K2GeSe3 (P-1); r2SCAN+rVV10; compression modulus 18 GPa